Computed values

We ran DFT (LDA) on monoclinic (P21/c) ZrO2 with Gd on 6.25% and Ge on 3.12% of cation sites and compensating vacancies on 1.56% of O sites (relaxed lattice parameters and positions (zero stress), one Zr29Gd2GeO63 SQS, no configurational averaging) (remark: not checked against measurements) and found that its pseudocubic lattice parameter, shortest axis is 5.118 Å, its middle pseudocubic lattice parameter is 5.188 Å and its max(apc, bpc, cpc) is 5.261 Å.